First-principles data

Compound	Space group	System	Theory	Density of states within about 0.4 eV of the Fermi level [states/eV per atom]
B2C2Y	P4/mbm	-	PBEsol	0.167
Al2Rh	Fm-3m	-	LDA	0.455
Ti10VSb5	C2	neutral Ti vacancy (15-fold site), 32-atom cell	HSE06	0.660
C6MoSi2Ta3	P3m1	-	HSE06	0.304